DFT results

We ran GGA-PBEsol on tetragonal Ba₄HfZrPb₂O₁₂ (I4/mmm, #139) and found that its mean electron mass is 0.20 electron masses.

We ran PBEsol+SOC on a sheet of GeSe and found that its mean electron mass is 0.17 electron masses.

We ran PBE+D3 on a slab model of the (001) surface of CsI (≈12 Å thick, Cs → Rb substitution at the outermost Cs sites) and found that its electron affinity is 1.89 eV.

We ran GGA-PBEsol on the (11-20) face of rhombohedral AsP (R3m, #160) (d_slab = 21.8 Å) and found that its surface energy is 0.80 J/m².

We ran GGA-PBEsol on the (110) face of orthorhombic IrNiSi₂ (Pmm2, #25) (d_slab = 6.7 Å) and found that its calculated band gap is 0.00 eV.

When the (010) surface of GeSi4C (Imm2) (7.3 Å film) is calculated with PET-OMat-S (machine-learned potential), the surface energy is 1.30 J/m².

When a silicon dopant on an antimony site (site 3 of 5) in rhombohedral ordered Ga₀.₂Al₀.₈Sb (R3m, #160) (1 out of 20) is calculated with GGA-PBEsol, the calculated gap between filled and empty levels is 0.000 eV.

When trigonal ordered Sn₀.₂₅Ge₀.₇₅ (P-3m1, #164) is calculated with r²SCAN, the energy of formation is 0.06 eV per atom.

We ran HSE06 on CuAu-ordered GaAs₀.₅P₀.₅ (P-4m2, #115) (remark: doubtful: it includes the strain energy of another functional's geometry) and found that its energy of mixing from GaAs and GaP in the F-43m structure is 8.463 meV/atom.

When hexagonal NbGe₂ (P6₂22, #180) is calculated with GGA-PBE, the elastic constant C33 is 369.0 GPa and the elastic constant C44 is 101.0 GPa.

When the (010) face of orthorhombic HfZrNbN₃ (Imm2, #44) (d_slab = 9.0 Å) is calculated with GGA-PBEsol, the calculated band gap is 0.00 eV.

We ran GGA-PBEsol on a manganese dopant on a niobium site in cubic NbNiSi (F-43m, #216) (1 out of 8) and found that its lattice constant a is 5.599 Å, its mean distance from the doped site to its 4 nearest neighbours is 2.440 Å and its change in volume per atom is -0.827 %.